Crystal  Symmetry  System  Functional  Remark  Result
FrY2F7  Cmmm  neutral vacant F site (Va_F) (site 1 of 3), 30-atom cell, from the pure elements  DFT (PBEsol)  -  formation enthalpy 6.50 eV
Ca3Cu2Zn2Sb4  P-3m1  neutral Zn-on-Sb antisite (4-fold site), 44-atom cell  TASK  -  DOS within ~0.4 eV of E_F 0.153 states/eV per atom
RbK2NbO4  I-42m  (100) surface, 5.9 Å film  HISS  doubtful: it includes the strain energy of another functional's geometry  surface energy 0.33 J/m²
ordered Al0.5In0.5O  I4mm  -  DFT (r2SCAN)  -  mass density 4.809 g/cm³; average distance from each atom to its closest neighbor 1.980 angstrom; average distance from In to its 4 nearest neighbors 2.232 angstrom; average distance from Al to its 4 nearest neighbors 1.896 angstrom
TiAuAl  P63/mmc  (11-20) surface, 6.6 Å film  PBEsol+DMFT  -  largest paramagnetic-state d-shell local moment at long times 0.501 μB; maximum instantaneous local moment of a d shell 1.735 μB; mass enhancement m*/m 1.375
TiSiO4  F-43m  Al on the Si site (Al_Si), 1 in 4  WC  -  calculated maximum bandgap in the neighbourhood of the Fermi energy 4.198 eV; calculated E_gap (HOMO-LUMO) 0.000 eV
YPt5Al2  I4/mmm  (100) surface, 4.1 Å film  DFT (PBEsol)  -  work function 4.42 eV
CrMn2SbO6  P21/c  neutral Sb vacancy, 40-atom cell  r2SCAN+rVV10  not the ground state  total spin magnetic moment of the cell 47 μB; maximum site-projected spin moment 4.230 μB